DFT results

scandium indium oxide (Sc4In2O9) (space group P-3c1, no. 165), Mg interstitial (Mg_{i}) by DFT-r2SCAN (remark: with one In atom pushed out of its site) -> voltage for one added Mg atom -0.89 V, volume that one added Mg atom takes up 18.6 Å³
palladium aluminum silicide (Pd5Al2Si) (space group Pbam, no. 55), Mg interstitial (Mg_{i}) by DFT-r2SCAN (remark: with one Al atom pushed out of its site) -> voltage for one added Mg atom -0.66 V, volume that one added Mg atom takes up 27.1 Å³
vanadium boride (V3B2) (space group P4/mbm, no. 127), Mg interstitial (Mg_{i}) by DFT-r2SCAN (remark: with one B atom pushed out of its site) -> voltage for one added Mg atom -4.29 V, volume that one added Mg atom takes up 21.2 Å³